Simulation summary

- AgLuCs2Cl6 (space group Fm-3m), neutral Cs monovacancy (V(Cs)), 40-atom simulation cell: DFT-r2SCAN avg. 1NN radial relaxation around the defect (+ outward, − inward) 0.095 angstrom, largest host-atom relaxation distance 0.096 angstrom
- SnCoFeTi (space group F-43m), neutral antisite Sn on the Co sublattice (Sn(Co)), 32-atom simulation cell: DFT-PBEsol avg. 1NN radial relaxation around the defect (+ outward, − inward) 0.128 angstrom, largest host-atom relaxation distance 0.148 angstrom
- Cs3RbAg2P2 (space group Pm), neutral P vacancy (9-fold site), 32-atom cell: DFT-r2SCAN avg. 1NN radial relaxation around the defect (+ outward, − inward) -0.049 angstrom, largest host-atom relaxation distance 0.262 angstrom
- ordered Hg0.5Cd0.5Se0.5Te0.5 (space group R3m), neutral Te monovacancy (V(Te)), 28-atom simulation cell: DFT-PBEsol avg. 1NN radial relaxation around the defect (+ outward, − inward) -0.501 angstrom, largest host-atom relaxation distance 3.024 angstrom
- BiInAg4 (space group F-43m), neutral antisite Bi on the Ag sublattice (Bi(Ag)), 24-atom simulation cell: DFT-r2SCAN avg. 1NN radial relaxation around the defect (+ outward, − inward) 0.103 angstrom, largest host-atom relaxation distance 0.309 angstrom
- InB4N4P (space group R3m), neutral P monovacancy (V(P)), 40-atom simulation cell: DFT-r2SCAN avg. 1NN radial relaxation around the defect (+ outward, − inward) 0.061 angstrom, largest host-atom relaxation distance 0.202 angstrom
- Bi4BaO6Cl2 (space group I4/mmm), neutral O monovacancy (V(O)) (next to 4 Bi), 26-atom simulation cell: r²SCAN+D3(BJ) avg. 1NN radial relaxation around the defect (+ outward, − inward) -0.022 angstrom, largest host-atom relaxation distance 0.296 angstrom
- Pt4HfSe9Te (space group P3m1), neutral antisite Te on the Se sublattice (Te(Se)) (site 4 of 9), 45-atom simulation cell: r²SCAN+D3(BJ) avg. 1NN radial relaxation around the defect (+ outward, − inward) 0.066 angstrom, largest host-atom relaxation distance 0.099 angstrom
- Ni3CoFe2 (space group Cmmm), neutral antisite Co on the Ni sublattice (Co(Ni)) (next to 2 Co, 6 Fe and 4 Ni), 36-atom simulation cell: DFT-r2SCAN avg. 1NN radial relaxation around the defect (+ outward, − inward) -0.002 angstrom, largest host-atom relaxation distance 0.030 angstrom
- LaIr3Ni2 (space group P6/mmm), neutral Ir-on-Ni antisite, 36-atom cell: DFT-r2SCAN avg. 1NN radial relaxation around the defect (+ outward, − inward) 0.048 angstrom, largest host-atom relaxation distance 0.057 angstrom
- Sr3InO (space group Pm-3m), neutral Sr vacancy, 40-atom cell: DFT-r2SCAN avg. 1NN radial relaxation around the defect (+ outward, − inward) 0.173 angstrom, largest host-atom relaxation distance 0.190 angstrom
- ZnSc3O (space group P63/m), neutral O monovacancy (V(O)), 30-atom simulation cell: DFT-r2SCAN avg. 1NN radial relaxation around the defect (+ outward, − inward) 0.021 angstrom, largest host-atom relaxation distance 0.216 angstrom